Simulation summary

According to HSE06 ΔSCF on r2SCAN+rVV10 geometries, a C atom (in C4F6; bonded to 2 F and C, and to C of the surface) of reacted hexafluorobutadiene (turned into C5H3F6 (with CH3 from the slab, on Si)) on (101) face of alpha-cristobalite SiO2 with 2.4 O-bound trimethylsilyl groups and 2.4 OH groups per square nanometre (coverage 0.61 × 10¹⁴ cm⁻²) (remark: not checked against measurements; one of several forms of this termination; other products may be lower) has a C 1s XPS chemical shift referenced to the C atom bonded to C and 2 F in the free C4F6 molecule of -1.62 eV.